First-principles data

Compound  Space group  System  Theory  Result
VLaO₄(001)  No. 88  5.9 Å film  r2SCAN  valence band maximum below the vacuum level 7.08 eV
Ti2Pd9Ge  P4/mmm  neutral Ge-on-Ti antisite, 48-atom cell  HSE06  density of states within about 0.4 eV of the Fermi energy 0.219 states/eV per atom
HgZnTe2  P1  neutral Te vacancy (site 2 of 6), 24-atom cell, from the pure elements  PBEsol  E_f 1.51 eV
Mn2Al5  R-3m  V substituting for Mn, 1 in 8  mTASK  density of states within about 0.4 eV of the Fermi energy 0.514 states/eV per atom; spin polarisation of the electronic states near the Fermi level -45.63 %; max. atomic spin moment ms 3.128 μ_B